Computed values

(110) W5Mo surface (P4/mmm), film thickness 4.5 Å / r2SCAN+SOC / calculated electronic band gap 0.00 eV
Ca2ScPd3 (P4/mmm) / optB86b-vdW / DOS near E_F (about ±0.2 eV) 0.576 states/eV per atom
(110) CsO surface (Cmce), film thickness 13.3 Å / r2SCAN / VBM depth below vacuum 2.02 eV
Nb2Cu, thin film exposing the (001) face, around 9 angstroms thick, outermost niobium swapped out for chromium / PBEsol+SOC / net spin moment 0.59 μ_B/atom
(110) Ta2WMo surface (P4mm), film thickness 9.0 Å / r2SCAN / DOS near E_F (about ±0.2 eV) 0.872 states/eV per atom
(100) Au5Ag2Al surface (Pbam), film thickness 8.4 Å / r2SCAN / work function 4.62 eV
Hf3RhCoCuAl3 (P-6), neutral copper-on-hafnium antisite defect, periodic cell with 27 atoms / r2SCAN / average nearest-neighbor outward relaxation at the defect site -0.074 Å / maximum atomic displacement in the host lattice 0.427 Å
Pt4NiCu11 (Fmmm), magnesium at the copper position (site 5 of 5), 1 out of 22 / r2SCAN / substitutional energy -0.96 eV